Computed values

| Compound | Space group | Case | Method | Remark | Result |
|---|---|---|---|---|---|
| dissociation of adsorbed SiH₂I₂ into adsorbed SiHI₂ and H on Ni/Si-terminated NiSi(010) (b < a < c setting) | - | - | rev-vdW-DF2 | the barrier may be far too high, as the path may not begin at the reactant's lowest pose | zero-point correction to the forward barrier -0.08 eV |
| zincblende SiGe | F4̄3m, No. 216 | C–vacancy defect pair (CSi–VSi), an ordered alloy, charge +1, Cs symmetry, atom: the defect's C, with 4 Ge as neighbours | DFT (r2SCAN) | the cell may be too small; may depend on the cell's size and k-points | single-atom (Einstein) wavenumber (stiffest axis, with all other atoms held) 528 cm-1; single-atom (Einstein) wavenumber (middle axis, with all other atoms held) 511 cm-1; single-atom (Einstein) wavenumber (softest axis, with all other atoms held) 469 cm-1 |
| wurtzite BeO | - | Ta interstitial defect (Taᵢ), atoms exchanged with reservoirs of the pure elements | hybrid DFT (HSE06) | a lower state may be missing; not converged with the cell's size; a hybrid suits this metal reservoir poorly; not checked against measurements | formation energy with Fermi level at valence band top (charge -2) 29.96 eV; formation energy with Fermi level at valence band top (charge -3) 38.49 eV; formation energy with Fermi level at valence band top (charge -5) 56.68 eV |
| H scission step BH₂OC(CF₃)(CHC(CF₃)(O))* → BHOC(CF₃)(CHC(CF₃)(O))* + H* on the (100) facet of Rh | - | - | RPBE//rev-vdW-DF2 | - | energy of the transition state relative to the gas-phase reactant -0.37 eV |
| the aqueous equilibrium [Ba(C2H4NO2)(H2O)8]⁺ ⇌ [Ba(C2H4NO2)(OH)(H2O)6] + H2O + H⁺ | - | ligand, in any protonation state: glycinate | ωB97M-V/C-PCM//B3LYP-D4 with no outer waters and a literature proton hydration energy | the same calculation in ωB97M-V/SMD missed its lab check | pKa at 25 °C 17.4 |
| adsorbate-free β-Si₃N₄(0001) | - | C atom (bonded to 3 H and Si, and to Si of the surface) of intact adsorbed SiMe4, coverage 0.67 × 10¹⁴ cm⁻² | HSE06 ΔSCF on r2SCAN+rVV10 geometries | its lab check passed, but had no case like this; the surface is metastable, as it has a lower form; at best metastable, as a reacted form is lower | core-level C 1s binding energy (from the vacuum level of the adsorbate-free surface, calibrated to one measured line) 290.37 eV |
| amorphous indium gallium zinc oxide with an atomic ratio of In:Ga:Zn = 1:4:1 | - | O atom (bonded to 3 Ga and 1 Zn; 3.33 Å from the defect) at an O vacancy holding one H (charge -1; as H on metal; the missing O was bonded to 2 Ga; nearest metals Ga at 1.9 Å, Ga at 2.3 Å, Zn at 2.6 Å, Ga at 2.9 Å and Zn at 3.0 Å) | HSE06 on r2SCAN geometries | such values missed their lab check; a learned potential made the glass; metals trap two of the electrons, and in HSE06 such forms are almost never as stable as charge +1 | quadrupole coupling C_Q of ¹⁷O -4.39 MHz |
| monoclinic HfO₂ | P2₁/c, No. 14 | La–Cu defect pair (La_{Hf}–Cuᵢ), charge -1, spin 1/2, about C1 symmetry, nucleus: O with 1 Cu at 1.94 Å, 2 Hf at 2.09 to 2.10 Å and 1 La at 2.42 Å, 1.94 Å from the atom with the most spin | hybrid DFT (HSE06) | this charge is never the stable one | net p spin on the atom (in its PAW sphere) 0.061 electrons |
| hydroxylated m-ZrO₂(1̄11) with 4.5 bridging OH/nm² | - | band of the O-H stretch of hydrogen-bonded OH bonded to two Zr (one mode per cell) at the reacting site before the step O-H* + O-HfCl3* → (O)2HfCl2* + HCl (earlier: HfCl4 binds at O-H and loses Cl as HCl), 1.3 nm² supercell | r2SCAN+rVV10 | - | mean length of the stretching bonds 0.969 Å; Cartesian force constant between the bond's two atoms (along the bond) 45.0 eV/Å²; hydrogen-bond length from H to Cl 2.19 Å |
| diamond cubic Si | Fd3̄m, No. 227 | Cu interstitial defect (Cuᵢ), electrically neutral, paramagnetic with 1 unpaired e⁻ | DFT (r2SCAN) | sensitive to a small gap between the defect's levels | stretching force constant between Cu and Si (the 4 nearest Si) 3.2 eV/Å²; stretching force constant between Cu and Si (the 5th to 10th nearest Si) 0.7 eV/Å² |
| the reaction Al(iPr-amd)I* → AlI* + iPr-amd* on Al/Cu-terminated η2-CuAl(001) (axes b < c < a) | - | iPr-amd: N,N'-diisopropylacetamidinate | optB88-vdW//rev-vdW-DF2 | the same calculation in rev-vdW-DF2 missed its lab check | activation barrier from the adsorbed reactant 1.15 eV |
| amorphous InGaZnO₄ with 6.9 OH/nm² | - | band of the O-H stretch of hydrogen-bonded OH bonded to Ga and In (one mode per cell) at the reacting site after the step O-H* + O-SiH2(NEt2)* → (O)2SiH2* + HNEt2 (earlier: SiH2(NEt2)2 binds at O-H and loses NEt2 as HNEt2), 1.2 nm² supercell | rev-vdW-DF2 | one small patch, and a learned potential made the glass; the product may have lower forms | mean length of the stretching bonds 0.999 Å |